Task: estimate the r2SCAN on HSE06 geometries result for the Mg_C defect in C (Fd-3m) (charge 0, spin 1, about C3v symmetry, nucleus: Mg with 12 C at 1.83 to 2.56 Å, part of the defect, 1.86 Å from the atom with the most spin).
Answer: ²⁵Mg quadrupolar coupling constant CQ -27.5 MHz and spin density integrated over the atom's Voronoi cell 0.121 electrons

Q: What does r2SCAN+rVV10 give for the reaction [C5H7O2]* + Hf(NEtMe)4 → NEtMe* + [C5H7O2]Hf(NEtMe)3* (Hf(NEtMe)4 = tetrakis(ethylmethylamido)hafnium) at a full inhibitor layer of acetylacetone (enol) (bound by Hacac + OH* → C5H7O2* + H2O; 3.3 per nm²) on non-crystalline HfO2 with 6.7 surface OH groups per square nanometer (1.19 nm² cell) (remark: an unconfirmed saddle; one patch of a glass that a learned potential made)?
A: The shorter reacting Hf–O bond distance at the saddle point is 2.13 Å, the longer forming-or-breaking Hf-O distance at the TS is 4.00 Å, the shorter reacting N–Hf bond distance at the saddle point is 2.30 Å and the longer forming-or-breaking N-Hf distance at the TS is 3.06 Å.

Q: What does HSE06 (relaxed in HSE06) give for an O vacancy occupied by a single H atom in amorphous In-Ga-Zn-O (In:Ga:Zn = 3:1:2) (remark: a learned potential made the glass; not checked against measurements)?
A: The std. dev. of ΔEr per H over sites, vacancy filled from H2 gas, charge 0 when empty and +1 when filled, Fermi level at the conduction band minimum is 0.47 eV and the std. dev. of ΔEr per H over sites, vacancy filled from H2 gas, charge +2 when empty and +1 when filled, Fermi level at the conduction band minimum is 0.45 eV.

Task: estimate the ωB97X-D3(BJ) result for gaseous IrO2Br (name: bromodioxoiridium).
Answer: Hirshfeld charge on Ir 0.51 e, Hirshfeld charge on each O atom -0.21 e and Hirshfeld charge on Br -0.08 e

Task: estimate the PBEsol result for polar orthorhombic (Pca21) ZrO2 with Zn on 3.12% of the cation sites and compensating vacancies on 1.56% of the O sites ((001) film at 0% biaxial strain, one quasi-random Zr31ZnO63 cell) (remark: not checked against measurements).
Answer: one third of the trace of the static dielectric tensor at fixed strain 26.4, κ along the surface normal of the film (static, fixed strain) 28.5, direction-averaged optical permittivity 5.46, long-axis (a) static dielectric constant, strain-clamped 22.3, ε22^S (static) 28.3 and static dielectric constant along the polar c axis at fixed strain 28.5

Q: What does r2SCAN+rVV10 give for polar orthorhombic (Pca21) HfO2 with Er on 6.25% of the cation sites and compensating vacancies on 1.56% of the O sites ((111) film at +2% biaxial strain, one quasi-random Hf30Er2O63 cell)?
A: The ⟨Z*⟩ of Er is 3.90 e, the ⟨Z*⟩ of Hf is 5.17 e and the ⟨Z*⟩ of O is -2.59 e.

Task: estimate the DLPNO-CCSD(T)/CBS//B3LYP-D4 plus ωB97M-V/SMD solvation result for the aqueous oxidation of the Si-Si bond of Si(OH)3-SiH3 (a cluster model of silicon) by H2O2 with F⁻ (3 further explicit waters, etchant at 1 mol/L, its parts already together, multistep oxidation) (remark: this method missed its lab check).
Answer: ΔG‡ at 25 °C (maximum rise in G from the reactants or any prior minimum) 68.9 kJ/mol and log10(k_Eyring/s⁻¹) per bond at 25 °C with 1 mol/L pre-associated etchant 0.7

Q: What does PBEsol on rescaled r2SCAN geometries give for hydrogen hopping between interstitial positions in Nb2N (P-31m) (remark: not checked against measurements; reaching this path from the most stable site may cost more)?
A: The Em in the (001) plane (w/o ZPE) is 0.61 eV and the diffusion barrier in the (001) plane with r2SCAN zero-point correction is 0.68 eV.

Q: What does HSE06 on r2SCAN geometries give for a Ga atom (bonded to 5 O at 1.87 to 2.09 Å) in amorphous Ga2O3 (a-Ga2O3) (defect-free, quenched sample 1) (remark: such values missed their lab check; a learned potential made the glass)?
A: The quadrupole interaction constant C_Q of the ⁷¹Ga nucleus is -15.9 MHz.

Q: What does harmonic transition-state theory on optB88-vdW//rev-vdW-DF2 give for bond scission in adsorbed CH3Cl yielding CH3* + Cl* on the Si/Ti-terminated (131) plane of the C54 polymorph of TiSi2 (Miller indices for a < b < c) (remark: the same calculation in rev-vdW-DF2 missed its lab check on barriers)?
A: The log10 of the forward rate constant in s⁻¹ at 200 °C is 9.2, the log10 of the forward rate constant in s⁻¹ at 300 °C is 10.0, the log10 of the forward rate constant in s⁻¹ at 400 °C is 10.6, the log10 of the reverse rate constant in s⁻¹ at 300 °C, per site at unit coverages is -6.0 and the log10 of the reactive sticking coefficient at 300 °C is 0.0.

Q: What does HISS give for N-doped amorphous Ga-Zn-O (one N_O, Ga:Zn = 1:1) (at an O site originally bonded to Ga at 1.80 Å, Ga at 1.83 Å, Zn at 1.95 Å) (remark: a learned potential made the glass; not checked against measurements, and a related check on crystals missed; one site in one model)?
A: The (+/-) charge transition level below the CBM is 1.51 eV and the (+/-) charge transition level above the VBM is 2.40 eV.

Task: estimate the r2SCAN ΔSCF on r2SCAN+rVV10 geometries result for a C atom (bonded to 3 H and C; one of 3 alike) of intact adsorbed AlEt3 on a-Si3N4 surface at coverages of 4.3 nm⁻² for NH2 and 4.3 nm⁻² for NH (coverage 0.86 per nm²) (remark: not checked against measurements; one small patch, and a learned potential made the glass; the surface is metastable, as it has a lower form).
Answer: ΔBE(C 1s) vs. C bonded to 3 H and C in AlEt3(g) -2.21 eV, initial-state part of the C 1s shift (relative to C bonded to 3 H and C in gaseous AlEt3) -1.13 eV and final-state (screening) part of the C 1s shift (relative to C bonded to 3 H and C in gaseous AlEt3) -1.08 eV